According to HSE06 + SOC, positive charge carriers (holes) in Ba₃SnP₃ in P2₁/c, no. 14 has a S (300 K, doping 1e+21 cm⁻³) of 26 μV K⁻¹.
According to HSE06 + SOC, electrons in the conduction band of WNiP₂ in P6₃/mmc, no. 194 has a S (300 K, doping 1e+18 cm⁻³) of -2 μV K⁻¹, a S (300 K, doping 1e+19 cm⁻³) of -2 μV K⁻¹, a S (300 K, doping 1e+20 cm⁻³) of -2 μV K⁻¹ and a S (300 K, doping 1e+21 cm⁻³) of -2 μV K⁻¹.
According to HSE06 + SOC, positive charge carriers (holes) in Ba₂LuBiO₆ in R3̄, no. 148 has a S (300 K, doping 1e+18 cm⁻³) of 701 μV K⁻¹, a S (300 K, doping 1e+19 cm⁻³) of 503 μV K⁻¹, a S (300 K, doping 1e+20 cm⁻³) of 311 μV K⁻¹ and a S (300 K, doping 1e+21 cm⁻³) of 143 μV K⁻¹.
At the HSE06 + SOC level, electrons in the conduction band of Sr₃SbN in P6₃/mmc, no. 194 shows a S (300 K, doping 1e+18 cm⁻³) of -478 μV K⁻¹, a S (300 K, doping 1e+19 cm⁻³) of -286 μV K⁻¹, a S (300 K, doping 1e+20 cm⁻³) of -121 μV K⁻¹ and a S (300 K, doping 1e+21 cm⁻³) of -26 μV K⁻¹.
According to HSE06 + SOC, positive charge carriers (holes) in CuInSeS in I2₁2₁2₁, no. 24 has a S (300 K, doping 1e+18 cm⁻³) of 541 μV K⁻¹, a S (300 K, doping 1e+19 cm⁻³) of 347 μV K⁻¹, a S (300 K, doping 1e+20 cm⁻³) of 176 μV K⁻¹ and a S (300 K, doping 1e+21 cm⁻³) of 66 μV K⁻¹.
At the HSE06 + SOC level, electrons in NbNiTe5 in Cmcm shows a S (300 K, doping 1e+18 cm⁻³) of 0 μV K⁻¹, a S (300 K, doping 1e+19 cm⁻³) of 0 μV K⁻¹, a S (300 K, doping 1e+20 cm⁻³) of 0 μV K⁻¹ and a S (300 K, doping 1e+21 cm⁻³) of 2 μV K⁻¹.
According to HSE06 + SOC, electrons in the conduction band of CaIn₂P₂ in R3̄m, no. 166 has a S (300 K, doping 1e+18 cm⁻³) of -417 μV K⁻¹ and a S (300 K, doping 1e+19 cm⁻³) of -226 μV K⁻¹.
At the HSE06 + SOC level, holes in Ca3Al2Ge2 in Immm shows a S (300 K, doping 1e+18 cm⁻³) of -1 μV K⁻¹ and a S (300 K, doping 1e+19 cm⁻³) of -1 μV K⁻¹.
According to HSE06 + SOC, electrons in the conduction band of lanthanum disilicate in P2₁/c, no. 14 has a S (300 K, doping 1e+21 cm⁻³) of -40 μV K⁻¹.
At the r²SCAN + SOC level, positive charge carriers (holes) in Ca₄Bi₂O₉ in P3̄c1, no. 165 shows a S (300 K, doping 1e+21 cm⁻³) of 135 μV K⁻¹.
At the HSE06 + SOC level, positive charge carriers (holes) in PZT 80/20 in Cm, no. 8 shows a S (300 K, doping 1e+18 cm⁻³) of 510 μV K⁻¹, a S (300 K, doping 1e+19 cm⁻³) of 316 μV K⁻¹, a S (300 K, doping 1e+20 cm⁻³) of 152 μV K⁻¹ and a S (300 K, doping 1e+21 cm⁻³) of 50 μV K⁻¹.
At the HSE06 + SOC level, electrons in AlSnSe in R-3m shows a S (300 K, doping 1e+18 cm⁻³) of -11 μV K⁻¹, a S (300 K, doping 1e+19 cm⁻³) of -14 μV K⁻¹ and a S (300 K, doping 1e+20 cm⁻³) of -32 μV K⁻¹.
According to HSE06 + SOC, holes in Ba2Mg2Sb3 in C2/m has a S (300 K, doping 1e+21 cm⁻³) of 0 μV K⁻¹.
According to r²SCAN + SOC, positive charge carriers (holes) in HfGa₂ in I4₁/amd, no. 141 (remark: The undoped crystal's own electrons and holes change the coefficient by 10 μV/K or more up to 10²¹ per cm³ at 300 K, up to 10²¹ at 600 K and up to 10²¹ at 900 K, and the second set's often at heavier doping and lower temperature too. Those values hang on the overlap, and on giving electrons and holes the same relaxation time. HSE06 gives these bands no gap) has a S (300 K, doping 1e+18 cm⁻³) of 4 μV K⁻¹, a S (300 K, doping 1e+19 cm⁻³) of 4 μV K⁻¹, a S (300 K, doping 1e+20 cm⁻³) of 4 μV K⁻¹ and a S (300 K, doping 1e+21 cm⁻³) of 6 μV K⁻¹.
At the HSE06 + SOC level, electrons in ScRhSi2 in Pnma shows a S (300 K, doping 1e+18 cm⁻³) of 2 μV K⁻¹, a S (300 K, doping 1e+19 cm⁻³) of 2 μV K⁻¹, a S (300 K, doping 1e+20 cm⁻³) of 2 μV K⁻¹ and a S (300 K, doping 1e+21 cm⁻³) of 3 μV K⁻¹.
At the HSE06 + SOC level, positive charge carriers (holes) in AuTe₂Cl in Cmcm, no. 63 shows a S (300 K, doping 1e+18 cm⁻³) of 6 μV K⁻¹ and a S (300 K, doping 1e+19 cm⁻³) of 8 μV K⁻¹.
At the HSE06 + SOC level, electrons in Ba2YScS5 in Cmc21 shows a S (300 K, doping 1e+21 cm⁻³) of -19 μV K⁻¹.
At the r²SCAN + SOC level, positive charge carriers (holes) in Zn₂InGaO₅ in P6₃/mmc, no. 194 shows a S (300 K, doping 1e+18 cm⁻³) of 698 μV K⁻¹, a S (300 K, doping 1e+19 cm⁻³) of 500 μV K⁻¹, a S (300 K, doping 1e+20 cm⁻³) of 307 μV K⁻¹ and a S (300 K, doping 1e+21 cm⁻³) of 138 μV K⁻¹.
According to HSE06 + SOC, positive charge carriers (holes) in CuAs₃O₈ in C2/m, no. 12 (remark: The holes are so heavy that they may hop rather than move in bands, which the calculation assumes) has a S (300 K, doping 1e+18 cm⁻³) of 777 μV K⁻¹, a S (300 K, doping 1e+19 cm⁻³) of 578 μV K⁻¹, a S (300 K, doping 1e+20 cm⁻³) of 380 μV K⁻¹ and a S (300 K, doping 1e+21 cm⁻³) of 181 μV K⁻¹.
At the HSE06 + SOC level, holes in tetragonal PdO in P42/mmc shows a S (300 K, doping 1e+18 cm⁻³) of 474 μV K⁻¹, a S (300 K, doping 1e+19 cm⁻³) of 281 μV K⁻¹, a S (300 K, doping 1e+20 cm⁻³) of 130 μV K⁻¹ and a S (300 K, doping 1e+21 cm⁻³) of 64 μV K⁻¹.
At the r²SCAN + SOC level, holes in Bi4Te5Se in C2/m (remark: The undoped crystal's own electrons and holes change the coefficient by 10 μV/K or more up to 10²¹ per cm³ at 300 K, up to 10²¹ at 600 K and up to 10²¹ at 900 K, and the second set's often at heavier doping and lower temperature too. Those values, of which some even have their sign reversed, hang on the overlap, and on giving electrons and holes the same relaxation time. r2SCAN can close a real gap. HSE06 gives these bands no gap) shows a S (300 K, doping 1e+20 cm⁻³) of -9 μV K⁻¹.
According to HSE06 + SOC, holes in α-CsHF2 in I4/mcm has a S (300 K, doping 1e+18 cm⁻³) of 671 μV K⁻¹, a S (300 K, doping 1e+19 cm⁻³) of 474 μV K⁻¹, a S (300 K, doping 1e+20 cm⁻³) of 284 μV K⁻¹ and a S (300 K, doping 1e+21 cm⁻³) of 140 μV K⁻¹.
At the r²SCAN + SOC level, positive charge carriers (holes) in In₄S₃ in Pnnm, no. 58 (remark: The undoped crystal's own electrons and holes change the coefficient by 10 μV/K or more up to 10¹⁸ per cm³ at 900 K, and the second set's often at heavier doping and lower temperature too. Those values hang on the gap, and on giving electrons and holes the same relaxation time. r2SCAN usually makes a gap too narrow. HSE06 gives these bands a gap of 1.03 eV) shows a S (300 K, doping 1e+21 cm⁻³) of 27 μV K⁻¹.
At the HSE06 + SOC level, positive charge carriers (holes) in Sb₄Se₃ in R3̄m, no. 166 shows a S (300 K, doping 1e+20 cm⁻³) of 17 μV K⁻¹ and a S (300 K, doping 1e+21 cm⁻³) of -4 μV K⁻¹.
According to r²SCAN + SOC, holes in Ba3SrGe2 in Ibam (remark: The undoped crystal's own electrons and holes change the coefficient by 10 μV/K or more up to 10¹⁹ per cm³ at 300 K, up to 10¹⁹ at 600 K and up to 10²⁰ at 900 K, and the second set's often at heavier doping and lower temperature too. Those values, of which some even have their sign reversed, hang on the gap, and on giving electrons and holes the same relaxation time. r2SCAN usually makes a gap too narrow. HSE06 gives these bands a gap of 0.24 eV) has a S (300 K, doping 1e+21 cm⁻³) of 28 μV K⁻¹.
According to HSE06 + SOC, electrons in the conduction band of copper indium sulfide in R3m, no. 160 has a S (300 K, doping 1e+18 cm⁻³) of -58 μV K⁻¹.
According to HSE06 + SOC, positive charge carriers (holes) in trigonal GST has a S (300 K, doping 1e+21 cm⁻³) of 33 μV K⁻¹.
According to HSE06 + SOC, holes in ZnInON in Pmc21 has a S (300 K, doping 1e+18 cm⁻³) of 618 μV K⁻¹, a S (300 K, doping 1e+19 cm⁻³) of 420 μV K⁻¹, a S (300 K, doping 1e+20 cm⁻³) of 225 μV K⁻¹ and a S (300 K, doping 1e+21 cm⁻³) of 75 μV K⁻¹.
According to HSE06 + SOC, positive charge carriers (holes) in Mo₂TeSe₂S in P3m1, no. 156 has a S (300 K, doping 1e+18 cm⁻³) of 19 μV K⁻¹ and a S (300 K, doping 1e+19 cm⁻³) of 19 μV K⁻¹.
At the r²SCAN + SOC level, holes in Cd5Te4S in R3m (remark: The undoped crystal's own electrons and holes change the coefficient by 10 μV/K or more up to 10¹⁸ per cm³ at 600 K and up to 10¹⁹ at 900 K, and the second set's often at heavier doping and lower temperature too. Those values hang on the gap, and on giving electrons and holes the same relaxation time. r2SCAN usually makes a gap too narrow. HSE06 gives these bands a gap of 0.84 eV) shows a S (300 K, doping 1e+21 cm⁻³) of 30 μV K⁻¹.
According to HSE06 + SOC, positive charge carriers (holes) in W₂MoTe₄Se₂ in P3m1, no. 156 has a S (300 K, doping 1e+21 cm⁻³) of 21 μV K⁻¹.
At the HSE06 + SOC level, positive charge carriers (holes) in AgCuIn₂Se₄ in I4̄2m, no. 121 shows a S (300 K, doping 1e+18 cm⁻³) of 478 μV K⁻¹, a S (300 K, doping 1e+19 cm⁻³) of 290 μV K⁻¹, a S (300 K, doping 1e+20 cm⁻³) of 134 μV K⁻¹ and a S (300 K, doping 1e+21 cm⁻³) of 54 μV K⁻¹.